DFT results

| formula | case | method | remark | result |
|---|---|---|---|---|
| V_O–2F complex near the o-Hf₀.₅Zr₀.₅O₂(100)/a-Al₂O₃ interface | a-Al₂O₃ side of interface 1, d = 0.7 Å | HISS | one site in one model; not checked against measurements | Eb relative to 2 free F atoms (positive if bound), at fixed charge q = +1 8.84 eV; Eb relative to 2 free F atoms (positive if bound), at fixed charge q = 0 12.68 eV; binding energy (positive if bound) relative to 2 free F atoms (Fermi level at the CBM of orthorhombic Hf0.5Zr0.5O2) 12.68 eV |
| N vacancy with 2 F atoms added near the interface between Al₂SiO₅ and GaN(0001) | Ga-face GaN(0001)/Al₂SiO₅, interface no. 1, 1.5 Å on the GaN side | hybrid DFT (HSE06) | one site in one model; the defect moves or rebonds away from this site; not checked against measurements | Eb relative to 2 free F atoms (positive if bound), at fixed charge q = +1 8.63 eV |
| V_O–2F complex near the a-SiO₂/monolayer MoS₂ interface | a-SiO₂ side of interface 1, d = 1.8 Å | HSE06+D3(BJ) | one site in one model; includes a wider rearrangement of the stack; not checked against measurements | binding energy (positive if bound) relative to 2 free F atoms (Fermi level at the VBM of monolayer MoS2) 10.74 eV |
| N vacancy with 2 F atoms added near the interface between SiO₂ and GaN(11̄00) | z = 0.5 Å into GaN, with z = 0 at interface 1 | DFT (r2SCAN) | one site in one model; includes a wider rearrangement of the stack; the carrier is trapped on other atoms nearby; not checked against measurements | Eb relative to 2 free F atoms (positive if bound), at fixed charge q = 0 9.79 eV |
| V_O + 2 F near the a-SiO₂/a-InGaZnO₄ interface | a-SiO₂ side of interface 1, d = 5.6 Å | hybrid DFT (HSE06) | one site in one model; a lower state of another sort isn't counted; not checked against measurements | total detachment energy of 2 F to free atoms, Fermi level at midgap of amorphous InGaZnO₄ 5.70 eV; Eb relative to 2 free F atoms (positive if bound), EF at the CBM of a-InGaZnO₄ 8.19 eV |
| V_O + 2 F near the a-HfO₂/a-Al₂O₃ interface | a-Al₂O₃ side of interface 1, d = 0.1 Å | DFT (r2SCAN) | one site in one model; a nearby site is lower; a lower state of another sort isn't counted; includes a wider rearrangement of the stack; its depth differs with its charge; not checked against measurements | Eb relative to 2 free F atoms (positive if bound), at fixed charge q = +1 10.97 eV |
| an S vacancy with added 2 F near the interface of amorphous HfO2 on monolayer WS2 | 1.5 Å into the monolayer WS2 from interface 1 | HSE06+D3(BJ) | one site in one model; includes a wider rearrangement of the stack; not checked against measurements | Eb relative to 2 free F atoms (positive if bound), at fixed charge q = 0 7.27 eV; Eb relative to 2 free F atoms (positive if bound), at fixed charge q = -1 7.43 eV; Eb relative to 2 free F atoms (positive if bound), at fixed charge q = -2 7.63 eV; binding energy (positive if bound) relative to 2 free F atoms (Fermi level at the VBM of monolayer WS2) 7.97 eV; binding energy (positive if bound) relative to 2 free F atoms (Fermi level at mid-gap of monolayer WS2) 7.27 eV; binding energy (positive if bound) relative to 2 free F atoms (Fermi level at the CBM of monolayer WS2) 7.54 eV |